First-principles data

According to rev-vdW-DF2, ZnEt2 adsorbed on bare tetragonal W2N(001), of the β-Mo2N type (coverage 0.68 × 10¹⁴ cm⁻², molecular state) (remark: the surface is metastable, as it has a lower form; at best metastable, as a reacted form is lower in r2SCAN+rVV10) has a shortest Zn_ads–W_surf bond distance of 2.67 Å.